TiBr₄ on the Si/Ti-terminated C54 TiSi₂(131) surface (a < b < c setting); rev-vdW-DF2 (remark: some starts fell apart, so it may be short-lived); shortest bond from adsorbate Ti to surface Si: 2.49 Å; shortest bond from adsorbate Ti to surface Ti: 3.05 Å; shortest bond from adsorbate Br to surface Ti: 2.54 Å; shortest bond from adsorbate Br to surface Si: 2.70 Å; longest Ti-Br bond length within the adsorbate: 2.91 Å
Ca/Ta co-substituted rutile TiO₂ (1 Ca and 2 Ta per 8 f.u., each replacing one Ti), lowest-energy configuration in the search, zero-stress geometry, symmetry Cm, a ≤ b along the parent rutile axes; PBEsol (remark: the same calculation in r2SCAN+rVV10 missed its lab check; the cell is polar, so this may be a frozen ferroelectric's response; undoped rutile TiO2 comes out much too soft); soft-mode frequency along a: 55 cm-1; soft-mode frequency along b: 55 cm-1; soft-mode frequency along c: 55 cm-1; soft-mode share of the ionic permittivity along a: 0.24; soft-mode share of the ionic permittivity along b: 0.24; soft-mode share of the ionic permittivity along c: 0.13
c-BP, Sb replacing B (Sb_B), q = +2, defect density 1×10²⁰ cm⁻³, without phonon-carrier scattering; HSE06 (partly with r²SCAN force constants) + T-matrix and Boltzmann transport (remark: the same calculation in r2SCAN missed its lab check on dopants that give free carriers; from a small supercell, whose images affect the defect strongly); mean phonon-defect scattering rate from the force-constant change alone (1.5 THz): 0.027 ns⁻¹; mean phonon-defect scattering rate from the force-constant change alone (2 THz): 0.089 ns⁻¹; mean phonon-defect scattering rate from the force-constant change alone (3 THz): 0.51 ns⁻¹; mean phonon-defect scattering rate from the force-constant change alone (4 THz): 2.0 ns⁻¹; mean phonon-defect scattering rate from the force-constant change alone (6 THz): 29 ns⁻¹; mean phonon-defect scattering rate from the force-constant change alone (8 THz): 120 ns⁻¹
thermal ALD of Rh on Rh(111) from [RhCl(CO)2]2, then chd, doses: 10 Pa for 2 s then 100 Pa for 10 s, with 5 s purges, chd: 1,3-cyclohexadiene; a mean-field microkinetic model on rev-vdW-DF2 (worse than guessing on published processes) (remark: this model missed its lab check; the model has no sink for the precursor's carbon, so any that stays limits growth; self-limited growth, with solid C favoured; not yet steady; may be a numerical spike); net Rh growth per cycle (200 °C): 0.34 atoms/nm²
a-Si₃N₄ with 4.3 NH₂/nm² and 4.3 NH/nm², C atom (in C3H9Si; bonded to 3 H and Si; one of 3 alike) of reacted SiHMe3 (split into C3H9Si (on N) and H (on Si)), adsorbed at an areal density of 0.86/nm²; r²SCAN+rVV10 (remark: one small patch, and a learned potential made the glass; the surface is metastable, as it has a lower form; other products may be lower); bond length C-H: 1.09 Å; bond length C-Si: 1.87 Å; height above the adsorbate-free surface's top heavy atom: 2.4 Å
amorphous InGaZnO_x (In/Ga/Zn molar ratio 1/1/2), In atom (bonded to 6 O; 3.65 Å from the defect) at an O vacancy (charge +2; the missing O was bonded to 1 In and 3 Zn; nearest metals In at 2.1 Å, Zn at 2.3 Å, Zn at 2.5 Å, Zn at 2.8 Å and Ga at 3.4 Å); r2SCAN (remark: not checked against measurements; a learned potential made the glass; without the cell's charged background, about 0.2 eV higher per unit of positive charge; with the core hole its sign may differ); initial-state In 1s binding-energy shift (relative to its element's mean in the defect-free film): 0.27 eV; initial-state In 1s binding-energy shift (relative to the same atom without the defect): 0.24 eV
HfO2 (space group Pca21), Al on Hf's site next to interstitial H, charge -2, C1 symmetry, local vibrational mode: the 2nd highest of 3; PBEsol at r²SCAN's lattice; harmonic wavenumber (96-site cell, one k-point): 1162 cm-1
amorphous InGaZnO₄ cooled from the melt at 270 K/ps, O atom (of a hydroxyl; neighbours Zn at 2.03 Å (which has 4 O), Zn at 2.07 Å (4 O), In at 2.33 Å (6 O); H at 0.965 Å; 0.97 Å from the defect) at interstitial H (charge +1; as a hydroxyl; nearest metals Zn at 2.6 Å, Zn at 2.6 Å, Zn at 2.7 Å, In at 2.9 Å and Ga at 3.1 Å); HSE06 on r²SCAN geometries (remark: such values missed their lab check; a learned potential made the glass); quadrupole coupling C_Q of ¹⁷O: -7.03 MHz; field-gradient asymmetry η: 0.39
Ir monomer at a B step, the kind with triangular microfacets, on Ir(111); transition-state theory on RPBE with r²SCAN+rVV10's prefactor (remark: the same calculation in r2SCAN+rVV10 missed its lab check on barriers; the prefactor is assumed, and may be tenfold off); rate per path of descending the step by exchange (25 °C): 49 s⁻¹; rate per path of descending the step by exchange (100 °C): 6800 s⁻¹; rate per path of descending the step by exchange (250 °C): 1.9e+06 s⁻¹; rate per path of descending the step by exchange (400 °C): 4.3e+07 s⁻¹
amorphous Al₂O₃ surface with an F coverage of 7.2 nm⁻², reaction Al* + TMEDA(g) → Al(TMEDA)* (TMEDA = tetramethylethylenediamine) at a top Al atom (originally bonded to 2 O and 2 F), 1.11 nm² surface cell; HSE06-D3(BJ)//r²SCAN+rVV10 (remark: not checked against measurements; one patch of a glass that a learned potential made; the surface is metastable, as it has a lower form); reaction energy of the ligand's uptake: -2.01 eV
bilayer of α-In2Se3-type Ga2Se3 (fourfold side up) on α-In2Se3-type Ga2Se3 (fourfold side down) sliding from AbBcA BaCcB to AbBcA CbAaC stacking, stacking listed bottom to top, anions in uppercase; LDA (remark: not checked against measurements; a change to the β form may be easier than sliding); sliding barrier: 18.79 meV per unit cell; sliding barrier per area: 1.555 meV/Å²
S-doped Σ5 (001) twist grain boundary in bcc Mo, areal solute density 1/0.99 nm⁻²; PBEsol (remark: only its sign in r2SCAN was checked against measurements); Rice-Wang change in the work of separation per solute atom (negative if embrittling) (solute at its most stable site on either fracture surface): -2.19 eV
zinc-blende AlAs (space group F4̄3m), As on the Al site (As_Al), charge +2, atom: Al with 4 As at 2.44 to 2.52 Å, 4.1 Å from the defect; PBEsol ΔSCF on r²SCAN geometries (remark: such values missed their lab check, which had only other elements); core-level Al 2p binding-energy shift (relative to the perfect crystal): 0.61 eV
gas-phase reaction W((CH3)3CN)2(N(CH3)2)2 → WH((CH3)3CN)2(N(CH3)2) + CH3NCH2; r²SCAN+rVV10//PBE0-D3(BJ) (remark: the same calculation in ωB97M-V missed its lab check on main-group barriers); activation enthalpy at 298 K (one step): 198.9 kJ/mol
pair of neutral H and C atoms in vacuum, lowest-energy state found, zero impact parameter, as a function of c.m. collision energy; scalar-relativistic PBE0 (remark: not checked against measurements); distance of closest approach (at 1 eV): 0.745 Å; distance of closest approach (at 3 eV): 0.698 Å; distance of closest approach (at 10 eV): 0.594 Å; distance of closest approach (at 30 eV): 0.4559 Å; distance of closest approach (at 100 eV): 0.2846 Å; distance of closest approach (at 300 eV): 0.1495 Å
HfSiO4 (space group I41/amd), vacancy of Hf next to interstitial H, charge -3; r2SCAN (remark: such values missed their lab check); initial-state O 1s binding-energy shift from the perfect crystal (one atom 2.8 Å from the defect's centre): -2.19 eV; initial-state O 1s binding-energy shift from the perfect crystal (one atom 3.1 Å from the defect's centre): -1.95 eV; initial-state O 1s binding-energy shift from the perfect crystal (one atom 3.6 Å from the defect's centre, the lower in value of 2 sorts there): -0.75 eV; initial-state O 1s binding-energy shift from the perfect crystal (one atom 3.6 Å from the defect's centre, the higher in value of 2 sorts there): -0.66 eV; initial-state O 1s binding-energy shift from the perfect crystal (one atom 3.8 Å from the defect's centre): -0.53 eV
w-AlN, Mg replacing Al (Mg_Al), defect charge of -1; PBEsol; distance from Mg to N (the 3 nearest N): 2.01 Å; stretching force constant between Mg and N (the 3 nearest N): 6.7 eV/Å²; distance from Mg to N (the 4th nearest N): 2.05 Å; stretching force constant between Mg and N (the 4th nearest N): 5.3 eV/Å²
amorphous InGaZnO_x (In/Ga/Zn molar ratio 5/1/3), In atom (with a share of the trapped electrons; neighbours O at 2.06, 2.13 and 2.20 Å; nearest metal Zn at 2.56 Å; 2.83 Å from the defect) at interstitial H (charge -1; as a hydroxyl; nearest metals Zn at 2.7 Å, In at 2.8 Å, In at 2.8 Å, In at 2.8 Å and Zn at 2.9 Å); r2SCAN (remark: not checked against measurements; a learned potential made the glass; it may ionize in a larger cell; metals trap two of the electrons, and in HSE06 such forms are almost never as stable as charge +1; includes a lasting rearrangement of the glass; without the cell's charged background, about 0.2 eV higher per unit of positive charge; with the core hole its sign may differ); initial-state In 1s binding-energy shift (relative to its element's mean in the defect-free film): 0.19 eV; initial-state In 1s binding-energy shift (relative to the same atom without the defect): 0.61 eV
product-side complex on the gas-phase ligand-exchange pathway from MoOCl₄ + Al(CH₃)₃ to MoO(CH₃)Cl₃ + Al(CH₃)₂Cl, singlet state; r²SCAN-D4//ωB97X-D3(BJ) (remark: not checked against measurements); enthalpy at 298 K relative to the separated reactants: -143.3 kJ/mol
gas-phase electron-impact dissociative ionization N(OH) + e⁻ → N⁺ + OH + 2e⁻; PBE0-D3(BJ)//ωB97X-D3(BJ) (remark: not checked against measurements); thermochemical threshold energy at 0 K: 17.96 eV
reaction TaO₂Cl(g) + e⁻ → TaO₂⁻(g) + Cl(g); B2GP-PLYP-D3(BJ)//ωB97X-D3(BJ) (remark: not checked against measurements); thermochemical threshold energy at 0 K: 2.41 eV
a-SiO₂ (4.1 OH/nm²), band of the O-H stretch of weakly hydrogen-bonded OH bonded to Si (the lower in wavenumber of 2 such; one mode per cell) at the reacting site before the step O-H* + O-MoCl4* → (O)2MoCl3* + HCl (earlier: MoCl5 binds at O-H and loses Cl as HCl), cell area 1.5 nm²; rev-vdW-DF2 (remark: such values missed their lab check in r2SCAN+rVV10; one small patch, and a learned potential made the glass); harmonic wavenumber: 3417 cm-1
reaction Ni(iPr-dad)* → Ni(CH3CH(CH3)NCHCHNC(CH3)CH3)* + H* on Al/Ni-terminated NiAl(110), iPr-dad: 1,4-diisopropyl-1,4-diazabutadiene; optB88-vdW//rev-vdW-DF2 (remark: the same calculation in rev-vdW-DF2 missed its lab check); activation barrier from the adsorbed reactant: 0.90 eV
Si substituting for Mo at the coincidence interface of tetragonal MoSi2(110) with N-terminated WC-type TaN(0001), one antisite atom per 0.71 nm², matched at 4:9 surface cells, rotated by 0.1°, TaN strained by 2.8% and 2.5%; r2SCAN (remark: not checked against measurements; an idealized interface, with no sites tried inside the TaN); segregation energy from a substitutional site in bulk MoSi2 (negative if bound) (most stable site): -5.37 eV